When a (100) thin film of HfSi (about 14 Å thick, with Zr for the outermost Hf) is calculated with DFT-PBEsol, the DOS within ~0.2 eV of E$_F$ is 0.533 states/eV per atom. We ran DFT-PBE on the γ-Bi$_2$Pt (10-10) surface (5.8 Å film) and found that its DOS within ~0.2 eV of E$_F$ is 0.704 states/eV per atom. When NbMoS3Se (space group Cm) is calculated with PBE+D3(BJ), the DOS within ~0.2 eV of E$_F$ is 0.470 states/eV per atom. When tetragonal Fe$_2$BaAs$_2$ (space group #139) is calculated with r2SCAN+rVV10, the DOS within ~0.2 eV of E$_F$ is 0.597 states/eV per atom. When In (space group Im-3m) is calculated with SCAN, the DOS within ~0.2 eV of E$_F$ is 0.448 states/eV per atom and the mean Fermi velocity ⟨v$_F$⟩ is 15.70 10⁵ m/s. We ran DFT-PBE on the Mo$_6$W (001) surface (space group #12) (5.2 Å film) and found that its DOS within ~0.2 eV of E$_F$ is 1.250 states/eV per atom. When the bcc Fe (001) surface (space group #229) (8.5 Å film) is calculated with RPBE, the DOS within ~0.2 eV of E$_F$ is 0.908 states/eV per atom, the spin polarization near E$_F$ is -51.89 % and the maximum site-projected spin moment is 3.134 μB. We ran DFT-r2SCAN on B4N2PAs (space group P3m1) and found that its DOS within ~0.2 eV of E$_F$ is 0.049 states/eV per atom. When the NiCo$_2$Mo$_2$Si$_4$ (11-20) surface (space group #156) (3.7 Å film) is calculated with DFT-PBEsol, the DOS within ~0.2 eV of E$_F$ is 0.794 states/eV per atom. When the (111) surface of LuPd3 (space group Pm-3m) (4.6 Å film) is calculated with rev-vdW-DF2, the DOS within ~0.2 eV of E$_F$ is 0.605 states/eV per atom. We ran DFT-PBEsol on GeSiCSn (space group #156) and found that its DOS within ~0.2 eV of E$_F$ is 0.073 states/eV per atom. We ran DFT-PBE on the MoW$_2$Si$_6$ (110) surface (space group #69) (3.9 Å film) and found that its DOS within ~0.2 eV of E$_F$ is 0.578 states/eV per atom. We ran DFT (LDA) on the L12 GaFe$_3$ (111) surface (4.2 Å film) and found that its DOS within ~0.2 eV of E$_F$ is 1.416 states/eV per atom, its spin polarization near E$_F$ is 21.00 % and its maximum site-projected spin moment is 1.733 μB. When the NiFeMn (11-20) surface (space group #156) (6.1 Å film) is calculated with vdW-DF-C09 (remark: doubtful), the DOS within ~0.2 eV of E$_F$ is 1.606 states/eV per atom. When W$_2$NbSi$_6$ (space group #12) is calculated with LDA (VWN), the DOS within ~0.2 eV of E$_F$ is 0.280 states/eV per atom. We ran r2SCAN+rVV10 on the NiCoHfSi$_2$ (010) surface (space group #12) (5.5 Å film) and found that its DOS within ~0.2 eV of E$_F$ is 0.831 states/eV per atom. When PtTe (space group #166) is calculated with r2SCAN+rVV10, the DOS within ~0.2 eV of E$_F$ is 0.461 states/eV per atom and the mean Fermi velocity ⟨v$_F$⟩ is 8.195 10⁵ m/s. We ran DFT (LDA) on the NiPtSi$_2$ (110) surface (space group #99) (9.2 Å film) and found that its DOS within ~0.2 eV of E$_F$ is 0.213 states/eV per atom. We ran DFT-r2SCAN on the NiCo$_4$Fe$_5$ (110) surface (space group #123) (4.0 Å film) and found that its DOS within ~0.2 eV of E$_F$ is 0.646 states/eV per atom, its spin polarization near E$_F$ is -50.13 % and its maximum site-projected spin moment is 3.114 μB. We ran rev-vdW-DF2 on the Fe2P-type Pd$_2$Ge (10-10) surface (11.5 Å film) and found that its DOS within ~0.2 eV of E$_F$ is 0.281 states/eV per atom. When Au$_2$Cu (space group #15) is calculated with DFT (LDA), the DOS within ~0.2 eV of E$_F$ is 0.279 states/eV per atom. When the (11-20) surface of Be (space group P63/mmc) (10.2 Å film) is calculated with DFT-PBE, the DOS within ~0.2 eV of E$_F$ is 0.082 states/eV per atom. We ran DFT-PBE on the FeTiB$_2$ (100) surface (space group #31) (4.5 Å film) (remark: not the ground state) and found that its DOS within ~0.2 eV of E$_F$ is 0.663 states/eV per atom, its spin polarization near E$_F$ is 11.52 % and its maximum site-projected spin moment is 1.514 μB. When the (010) surface of Pt3Se2Te4 (space group Cm) (6.0 Å film) is calculated with r2SCAN+SOC, the DOS within ~0.2 eV of E$_F$ is 0.516 states/eV per atom.